Within r²SCAN, WC-type NNb (-1% uniaxial strain along [11-20]) is found to have an electronic density of states near the Fermi level (within about 0.2 eV) of 0.085 states/eV per atom, a strain energy Es of 1.721 meV/atom and a uniaxial stress (tension positive) of -5.343 GPa. rhombohedral B2NP in No. 160 was studied in PET-OMat-S (machine-learned potential), where its second-order elastic constant C44 equals 175.3 GPa, its Poisson's ratio (Hill) equals 0.183, its HV (empirical estimate) equals 26.10 GPa, its aggregate compressional wave velocity VP equals 11.88 km s⁻¹, its polycrystalline shear wave velocity equals 7.397 km s⁻¹ and its ΘD (elastic) equals 1178 K. monoclinic Cs2F4RbTl in No. 10 was studied in HSE (remark: without LO-TO splitting), where its highest optical phonon frequency at Γ equals 226 cm⁻¹. trigonal PtTi3Zn2 in No. 164 was studied in PET-OMat-S (machine-learned potential), where its second-order elastic constant C44 equals 27.92 GPa, its Poisson's ratio (Hill) equals 0.387, its aggregate compressional wave velocity VP equals 4.478 km s⁻¹, its polycrystalline shear wave velocity equals 1.924 km s⁻¹ and its ΘD (elastic) equals 258.3 K. orthorhombic ordered Ba0.5Sr0.5Li2 in No. 71 was studied in r²SCAN, where its mass per unit volume equals 1.907 g/cm^3, its ⟨dNN⟩ equals 3.286 Å, its unit-cell parameter a equals 5.299 Å, its length of lattice vector b equals 9.066 Å, its unit cell dimension c equals 9.160 Å and its average distance from the Li site to its 3 nearest neighbors equals 3.059 Å. wurtzite InAs in P63mc (-4.5% biaxial strain in the (0001) plane, other dimensions held) was studied in LDA, where its strain energy Es equals 56.44 meV/atom and its average of the two in-plane principal stresses (tension taken as positive) equals -8.053 GPa. Within TM, tetragonal ordered CdS0.5Te0.25Se0.25 in No. 119 is found to have a volume of 22.5 Å³ per atom. Ge3S3Se2Te in P3m1 (on the lattice of Hf3S3Se2Te) was studied in r2SCAN+rVV10, where its electronic density of states near the Fermi level (within about 0.2 eV) equals 0.209 states/eV per atom. Within rVV10, Cr3PtN in Pm-3m (remark: not the ground state; doubtful) is found to have a computed band gap Eg of 0.00 eV. tetragonal As2CdSi in No. 115 was studied in HSE (remark: doubtful), where its computed minimum direct energy gap equals 0.295 eV. In the lab, As2CdSi (chalcopyrite, I-42d) shows a band gap of 1.55 eV (at Γ). cubic F6RbTa in No. 225 (-1% uniaxial strain along [001]) was studied in WC, where its strain energy Es equals 0.344 meV/atom and its uniaxial stress (tension positive) equals -0.420 GPa. 3R-InSe (-0.8% uniaxial strain along [11-20]) was studied in r2SCAN+D3(BJ), where its volume equals 29.5 Å³ per atom. Within HISS, Sr4Pt in P2/m (on the lattice of Ba4Pt) is found to have a computed band gap Eg of 0.00 eV. orthorhombic AgAuCuNbTe4 in No. 16 was studied in GGA-PBEsol, where its ΔHf equals -0.23 eV/atom. tetragonal O4TaY in No. 141 was studied in PET-MAD-S 1.6+D3(BJ) (machine-learned potential), where its second-order elastic constant C44 equals 37.57 GPa, its Poisson's ratio (Hill) equals 0.344, its aggregate compressional wave velocity VP equals 5.627 km s⁻¹, its polycrystalline shear wave velocity equals 2.747 km s⁻¹ and its ΘD (elastic) equals 376.8 K. rhombohedral O12Sc6W in No. 148 (+3.6% shear strain between [1-100] and [0001]) was studied in r²SCAN, where its strain energy Es equals 4.594 meV/atom and its shear stress τ equals 3.611 GPa. Within r2SCAN0, AlVO4 in C2/m is found to have a computed minimum direct energy gap of 5.450 eV. LaAgSi in I41md was studied in rMS-RPBEl, where its volume equals 23.8 Å³ per atom. Fe2Co3Sn in P-3m1 (on the lattice of Fe2Co3Ge) was studied in GGA-PBEsol (remark: without LO-TO splitting), where its highest optical phonon frequency at Γ equals 339 cm⁻¹. Within MACE-MPA-0 (machine-learned potential), orthorhombic PtTa in No. 51 (+2% uniaxial strain along [001], other dimensions held) is found to have a frequency of the lowest Γ-point optical mode (negative values denote imaginary frequencies) of 29.91 cm⁻¹. orthorhombic ordered ZnS0.8Te0.2 in No. 44 was studied in GGA-PBEsol (remark: doubtful), where its static dielectric constant equals 9.9. tetragonal Ba2HfSe4 in No. 139 (+0.5% biaxial strain in the (001) plane) was studied in PBEsol+D3(BJ), where its frequency of the lowest Γ-point optical mode (negative values denote imaginary frequencies) equals -42.83 cm⁻¹. Within LC-ωPBE, Sn3GeSe4 in Cm (at 1 GPa) is found to have a computed minimum direct energy gap of 4.956 eV. Within PET-MAD-S 1.6 (machine-learned potential), RbTlPb2Cl6 in R3 (remark: without LO-TO splitting) is found to have a highest optical phonon frequency at Γ of 248 cm⁻¹.